Task: estimate the DFT (PBEsol) result for a BaCaPb(100) slab (space group P4/nmm) (10.5 Å slab).
Answer: conduction band minimum below the vacuum level 2.48 eV

Q: What does DFT-LDA give for a 2D sheet of Hf2SSe3?
A: The conduction band minimum below the vacuum level is 5.30 eV.

Task: estimate the DFT-LDA result for a chalcopyrite CuBSe2(110) slab (space group I-42d) (9.3 Å slab).
Answer: conduction band minimum below the vacuum level 4.15 eV

Q: What does HSE06 hybrid DFT give for a 2D sheet of HfTiSSe3?
A: The conduction band minimum below the vacuum level is 5.21 eV.

Task: estimate the WC result for the (110) surface of Pb3Sn2S3Se2 (space group I4mm) (5.9 Å film).
Answer: conduction band minimum below the vacuum level 3.05 eV

Task: estimate the TM result for the (100) surface of In4S3Se3 (space group C2) (19.6 Å film).
Answer: conduction band minimum below the vacuum level 5.26 eV

Q: What does DFT (PBEsol) give for a 2D sheet of WMoO6 (space group Pm) (2 ML) (remark: doubtful)?
A: The conduction band minimum below the vacuum level is 8.04 eV.

Q: What does r2SCAN meta-GGA give for a CrSbS3(001) slab (space group Pnma) (6.3 Å slab)?
A: The conduction band minimum below the vacuum level is 3.94 eV.